First-principles data

We ran HSE06 with spin–orbit coupling on electrons in YSc2N3 (P-3m1) and found that its S (900 K, doping 1e+18 cm⁻³) is -541 μV K⁻¹, its S (900 K, doping 1e+19 cm⁻³) is -396 μV K⁻¹, its S (900 K, doping 1e+20 cm⁻³) is -207 μV K⁻¹ and its S (900 K, doping 1e+21 cm⁻³) is -68 μV K⁻¹.
We ran HSE06 with spin–orbit coupling on p-type transport in Cu2BeSnTe4 (I-4, #82) and found that its S (900 K, doping 1e+18 cm⁻³) is 93 μV K⁻¹, its S (900 K, doping 1e+19 cm⁻³) is 364 μV K⁻¹, its S (900 K, doping 1e+20 cm⁻³) is 214 μV K⁻¹ and its S (900 K, doping 1e+21 cm⁻³) is 86 μV K⁻¹.
We ran HSE06 with spin–orbit coupling on p-type transport in BaP10 (Cmc2_1, #36) and found that its S (900 K, doping 1e+18 cm⁻³) is 727 μV K⁻¹, its S (900 K, doping 1e+19 cm⁻³) is 529 μV K⁻¹, its S (900 K, doping 1e+20 cm⁻³) is 332 μV K⁻¹ and its S (900 K, doping 1e+21 cm⁻³) is 149 μV K⁻¹.
We ran r2SCAN with spin–orbit coupling on holes in Sn3As2S6 (P-3) (remark: The undoped crystal's own electrons and holes change the coefficient by 10 μV/K or more up to 10¹⁸ per cm³ at 600 K and up to 10¹⁹ at 900 K, and the second set's often at heavier doping and lower temperature too. Those values hang on the gap, and on giving electrons and holes the same relaxation time. r2SCAN usually makes a gap too narrow. HSE06 gives these bands a gap of 0.76 eV) and found that its S (900 K, doping 1e+18 cm⁻³) is 102 μV K⁻¹, its S (900 K, doping 1e+19 cm⁻³) is 199 μV K⁻¹ and its S (900 K, doping 1e+20 cm⁻³) is 110 μV K⁻¹.
We ran HSE06 with spin–orbit coupling on p-type transport in SnB4O7 (Pmn2_1, #31) and found that its S (900 K, doping 1e+18 cm⁻³) is 732 μV K⁻¹, its S (900 K, doping 1e+19 cm⁻³) is 534 μV K⁻¹, its S (900 K, doping 1e+20 cm⁻³) is 339 μV K⁻¹ and its S (900 K, doping 1e+21 cm⁻³) is 167 μV K⁻¹.
When p-type transport in Ag3Sc(PO4)2 (C2/m, #12) is calculated with r2SCAN with spin–orbit coupling (remark: The holes are so heavy that they may hop rather than move in bands, which the calculation assumes), the S (900 K, doping 1e+18 cm⁻³) is 813 μV K⁻¹, the S (900 K, doping 1e+19 cm⁻³) is 615 μV K⁻¹, the S (900 K, doping 1e+20 cm⁻³) is 416 μV K⁻¹ and the S (900 K, doping 1e+21 cm⁻³) is 212 μV K⁻¹.
We ran HSE06 with spin–orbit coupling on p-type transport in MgCd3Se4 (P-43m, #215) and found that its S (900 K, doping 1e+18 cm⁻³) is 697 μV K⁻¹, its S (900 K, doping 1e+19 cm⁻³) is 499 μV K⁻¹, its S (900 K, doping 1e+20 cm⁻³) is 306 μV K⁻¹ and its S (900 K, doping 1e+21 cm⁻³) is 142 μV K⁻¹.
When conduction-band electrons in Ba6Mg7F26 (Immm, #71) is calculated with r2SCAN with spin–orbit coupling, the S (900 K, doping 1e+18 cm⁻³) is -550 μV K⁻¹, the S (900 K, doping 1e+19 cm⁻³) is -353 μV K⁻¹ and the S (900 K, doping 1e+20 cm⁻³) is -166 μV K⁻¹.
We ran r2SCAN with spin–orbit coupling on p-type transport in C16H8Cl2Cu2N4O2 (P-1, #2) (remark: The undoped crystal's own electrons and holes change the coefficient by 10 μV/K or more up to 10¹⁹ per cm³ at 300 K, up to 10²⁰ at 600 K and up to 10²¹ at 900 K, and the second set's often at heavier doping and lower temperature too. Those values hang on the gap, and on giving electrons and holes the same relaxation time. r2SCAN usually makes a gap too narrow. HSE06 gives these bands a gap of 0.80 eV; The holes are so heavy that they may hop rather than move in bands, which the calculation assumes) and found that its S (900 K, doping 1e+18 cm⁻³) is 143 μV K⁻¹, its S (900 K, doping 1e+19 cm⁻³) is 145 μV K⁻¹, its S (900 K, doping 1e+20 cm⁻³) is 162 μV K⁻¹ and its S (900 K, doping 1e+21 cm⁻³) is 185 μV K⁻¹.
When conduction-band electrons in Ti9SnO20 (C2/m, #12) is calculated with HSE06 with spin–orbit coupling, the S (900 K, doping 1e+18 cm⁻³) is -820 μV K⁻¹, the S (900 K, doping 1e+19 cm⁻³) is -622 μV K⁻¹, the S (900 K, doping 1e+20 cm⁻³) is -423 μV K⁻¹ and the S (900 K, doping 1e+21 cm⁻³) is -225 μV K⁻¹.
When conduction-band electrons in CuInS2 (R3m, #160) is calculated with r2SCAN with spin–orbit coupling (remark: The undoped crystal's own electrons and holes change the coefficient by 10 μV/K or more up to 10²⁰ per cm³ at 300 K, up to 10²⁰ at 600 K and up to 10²⁰ at 900 K, and the second set's often at heavier doping and lower temperature too. Those values hang on the overlap, and on giving electrons and holes the same relaxation time. r2SCAN can close a real gap. HSE06 gives these bands a gap of 0.02 eV), the S (900 K, doping 1e+18 cm⁻³) is -13 μV K⁻¹, the S (900 K, doping 1e+19 cm⁻³) is -15 μV K⁻¹, the S (900 K, doping 1e+20 cm⁻³) is -35 μV K⁻¹ and the S (900 K, doping 1e+21 cm⁻³) is -70 μV K⁻¹.
We ran HSE06 with spin–orbit coupling on conduction-band electrons in La2HfO5 (C2/c, #15) and found that its S (900 K, doping 1e+18 cm⁻³) is -608 μV K⁻¹, its S (900 K, doping 1e+19 cm⁻³) is -410 μV K⁻¹, its S (900 K, doping 1e+20 cm⁻³) is -220 μV K⁻¹ and its S (900 K, doping 1e+21 cm⁻³) is -80 μV K⁻¹.
When conduction-band electrons in MgHg2Te3 (Cmc2_1, #36) is calculated with r2SCAN with spin–orbit coupling (remark: The undoped crystal's own electrons and holes change the coefficient by 10 μV/K or more up to 10¹⁸ per cm³ at 900 K, and the second set's often at heavier doping and lower temperature too. Those values hang on the gap, and on giving electrons and holes the same relaxation time. r2SCAN usually makes a gap too narrow. HSE06 gives these bands a gap of 0.83 eV), the S (900 K, doping 1e+18 cm⁻³) is -276 μV K⁻¹ and the S (900 K, doping 1e+19 cm⁻³) is -154 μV K⁻¹.
We ran HSE06 with spin–orbit coupling on holes in ZnTiN2 (I-42d) and found that its S (900 K, doping 1e+18 cm⁻³) is 786 μV K⁻¹, its S (900 K, doping 1e+19 cm⁻³) is 587 μV K⁻¹, its S (900 K, doping 1e+20 cm⁻³) is 390 μV K⁻¹ and its S (900 K, doping 1e+21 cm⁻³) is 203 μV K⁻¹.
When p-type transport in Pt3Bi2Se2 (I2_13, #199) is calculated with HSE06 with spin–orbit coupling, the S (900 K, doping 1e+18 cm⁻³) is -11 μV K⁻¹, the S (900 K, doping 1e+19 cm⁻³) is -11 μV K⁻¹, the S (900 K, doping 1e+20 cm⁻³) is -11 μV K⁻¹ and the S (900 K, doping 1e+21 cm⁻³) is -13 μV K⁻¹.
When p-type transport in Ge5Si11 (P1, #1) is calculated with r2SCAN with spin–orbit coupling (remark: The undoped crystal's own electrons and holes change the coefficient by 10 μV/K or more up to 10¹⁹ per cm³ at 900 K, and the second set's often at heavier doping and lower temperature too. Those values hang on the gap, and on giving electrons and holes the same relaxation time. r2SCAN usually makes a gap too narrow. HSE06 gives these bands a gap of 1.03 eV), the S (900 K, doping 1e+18 cm⁻³) is 176 μV K⁻¹, the S (900 K, doping 1e+19 cm⁻³) is 416 μV K⁻¹, the S (900 K, doping 1e+20 cm⁻³) is 246 μV K⁻¹ and the S (900 K, doping 1e+21 cm⁻³) is 80 μV K⁻¹.
When conduction-band electrons in Na5Hf2F13 (C2/m, #12) is calculated with r2SCAN with spin–orbit coupling, the S (900 K, doping 1e+18 cm⁻³) is -702 μV K⁻¹, the S (900 K, doping 1e+19 cm⁻³) is -505 μV K⁻¹, the S (900 K, doping 1e+20 cm⁻³) is -315 μV K⁻¹ and the S (900 K, doping 1e+21 cm⁻³) is -159 μV K⁻¹.
We ran HSE06 with spin–orbit coupling on electrons in Lu3AlO6 (R-3) and found that its S (900 K, doping 1e+18 cm⁻³) is -521 μV K⁻¹, its S (900 K, doping 1e+19 cm⁻³) is -325 μV K⁻¹ and its S (900 K, doping 1e+20 cm⁻³) is -147 μV K⁻¹.
We ran HSE06 with spin–orbit coupling on conduction-band electrons in Cd2P3I (C2/c, #15) and found that its S (900 K, doping 1e+18 cm⁻³) is -559 μV K⁻¹, its S (900 K, doping 1e+19 cm⁻³) is -363 μV K⁻¹, its S (900 K, doping 1e+20 cm⁻³) is -186 μV K⁻¹ and its S (900 K, doping 1e+21 cm⁻³) is -94 μV K⁻¹.
We ran HSE06 with spin–orbit coupling on p-type transport in beta-MgCl2 and found that its S (900 K, doping 1e+18 cm⁻³) is 752 μV K⁻¹, its S (900 K, doping 1e+19 cm⁻³) is 554 μV K⁻¹, its S (900 K, doping 1e+20 cm⁻³) is 358 μV K⁻¹ and its S (900 K, doping 1e+21 cm⁻³) is 180 μV K⁻¹.
When p-type transport in Ba2MgSeO6 (Fm-3m, #225) is calculated with r2SCAN with spin–orbit coupling, the S (900 K, doping 1e+18 cm⁻³) is 854 μV K⁻¹, the S (900 K, doping 1e+19 cm⁻³) is 659 μV K⁻¹, the S (900 K, doping 1e+20 cm⁻³) is 461 μV K⁻¹ and the S (900 K, doping 1e+21 cm⁻³) is 263 μV K⁻¹.
When conduction-band electrons in TiGe2O6 (C2/c, #15) is calculated with r2SCAN with spin–orbit coupling, the S (900 K, doping 1e+18 cm⁻³) is -837 μV K⁻¹, the S (900 K, doping 1e+19 cm⁻³) is -639 μV K⁻¹, the S (900 K, doping 1e+20 cm⁻³) is -441 μV K⁻¹ and the S (900 K, doping 1e+21 cm⁻³) is -247 μV K⁻¹.
We ran r2SCAN with spin–orbit coupling on p-type transport in iridarsenite (IrAs2) (remark: The undoped crystal's own electrons and holes change the coefficient by 10 μV/K or more up to 10¹⁸ per cm³ at 900 K, and the second set's often at heavier doping and lower temperature too. Those values hang on the gap, and on giving electrons and holes the same relaxation time. r2SCAN usually makes a gap too narrow. HSE06 gives these bands a gap of 1.28 eV) and found that its S (900 K, doping 1e+18 cm⁻³) is 466 μV K⁻¹, its S (900 K, doping 1e+19 cm⁻³) is 528 μV K⁻¹, its S (900 K, doping 1e+20 cm⁻³) is 341 μV K⁻¹ and its S (900 K, doping 1e+21 cm⁻³) is 165 μV K⁻¹.
We ran r2SCAN with spin–orbit coupling on p-type transport in orthorhombic Cu2GeSe3 (remark: The undoped crystal's own electrons and holes change the coefficient by 10 μV/K or more up to 10²¹ per cm³ at 300 K, up to 10²¹ at 600 K and up to 10²¹ at 900 K, and the second set's often at heavier doping and lower temperature too. Those values, of which some even have their sign reversed, hang on the overlap, and on giving electrons and holes the same relaxation time. r2SCAN can close a real gap) and found that its S (900 K, doping 1e+18 cm⁻³) is -12 μV K⁻¹, its S (900 K, doping 1e+19 cm⁻³) is -11 μV K⁻¹, its S (900 K, doping 1e+20 cm⁻³) is -4 μV K⁻¹ and its S (900 K, doping 1e+21 cm⁻³) is 54 μV K⁻¹.